supported Pd_5 cluster on bare TaC(100), energetically preferred flat adsorption geometry | r²SCAN+rVV10 | minimum intra-cluster Pd-Pd bond length 2.74 Å | shortest adsorbate–C(surface) distance 2.00 Å | overall charge state of the cluster from Bader charge analysis -1.31 e | sum of the Hirshfeld spin moments of the cluster atoms 0.0 μB | adhesion energy relative to the free cluster frozen in its supported geometry (positive = bound) 14.05 eV
ZnO (P63mc) at a doping level of 2.6×10²¹ cm⁻³ (6.25% substitution of Zn by P), periodic neutral doping, host r2SCAN lattice, single mirror plane at the site, without spin-orbit coupling | TASK on r²SCAN geometries (remark: not checked against measurements; one dopant per cell can't show mixed charge states) | number of conduction-band electrons per donor 1
fluorinated β-Ga2O3(010) (reconstructed, terminal and bridging F) with 2.2 O per nm² each replaced by 2 F, A = 1.37 nm² per surface cell | r²SCAN+rVV10 (remark: a rebuilt layer, which a real surface needn't reach) | ΔE_vac vs. the unmodified surface (referenced to the potential deep in the slab) -0.18 eV
(111)-oriented germanium passivated with one hydrogen atom on each topmost atom, ordered monolayer of the alkene C20H40 (Ge-H* + R-CH=CH2 → Ge-CH2CH2R*, R = octadecyl), grafting density 4.81 molecules/nm², 2 per simulation cell | optB88-vdW on rev-vdW-DF2 geometries (remark: not checked against measurements) | grafting energy per molecule from the vapour onto the ungrafted surface (favourable when negative) -3.51 eV